1. Se (Pbam, no. 55), (110) slab, 10.9 Å film: SevenNet-l3i5 (machine-learned potential) surface energy γ 0.03 J m⁻²; vs measured: Se (P3121): mean surface energy 0.291 J/m² (sessile drop)
2. In3Ga2P4As (R3m, no. 160), (11-20) slab, 8.2 Å film: PBEsol (remark: doubtful: it includes the strain energy of another functional's geometry) surface energy γ 0.64 J m⁻²
3. indium gallium aluminum phosphide (In2Ga2AlP5) (R3m, no. 160), (11-20) slab, 4.0 Å film: PBE surface energy γ 0.51 J m⁻²
4. CGeSi4 (Imm2, no. 44), (100) slab, 3.6 Å film: PBEsol surface energy γ 0.96 J m⁻²
5. 2H-GaP, (11-20) slab, 3.8 Å film: PBE+D3(BJ) (remark: doubtful: it includes the strain energy of another functional's geometry) surface energy γ 0.80 J m⁻²; vs measured: GaP (F-43m): surface energy 2 J/m² (single crystal, (111) face, indentation bend fracture)
6. α-quartz GeO2, (0001) slab, 9.5 Å film: PBE+D3(BJ) (remark: doubtful: it includes the strain energy of another functional's geometry) surface energy γ 1.17 J m⁻²
7. Be2Cd3S4Te (I-4m2), (100) surface, 3.9 Å film: PBE+D3(BJ) (remark: doubtful: it includes the strain energy of another functional's geometry) surface energy γ 0.43 J m⁻²
8. TiWCN (P3m1, no. 156), (11-20) slab, 4.3 Å film: PBEsol (remark: doubtful: it includes the strain energy of another functional's geometry) surface energy γ 3.50 J m⁻²
9. γ-LiAlO2, (001) slab, 6.3 Å film: PBE surface energy γ 1.54 J m⁻²
10. intermetallic TiTaRu2 (P4/mmm, no. 123), (110) slab, 4.3 Å film: PBEsol surface energy γ 2.47 J m⁻²
11. hafnium zirconium oxide (HfZrO4) (Pc, no. 7), (010) slab, 10.1 Å film: SevenNet-l3i5 (machine-learned potential) surface energy γ 1.60 J m⁻²
12. orthorhombic PtSi, (010) slab, 3.6 Å film: PBE surface energy γ 1.09 J m⁻²
13. CuPt-ordered InGaP2, (11-20) slab, 8.1 Å film: PET-MAD-S 1.6 (machine-learned potential) surface energy γ 0.72 J m⁻²
14. B2NP (R3m, no. 160), (11-20) slab, 8.7 Å film: PBE (remark: doubtful: it includes the strain energy of another functional's geometry) surface energy γ 0.44 J m⁻²
15. chalcopyrite AgGaTe2, (110) slab, 6.7 Å film: PBEsol surface energy γ 0.30 J m⁻²
16. Al2GaB3N3P3 (P31m, no. 157), (10-10) slab, 9.6 Å film: CHGNet 0.3.0 (machine-learned potential) surface energy γ 0.52 J m⁻²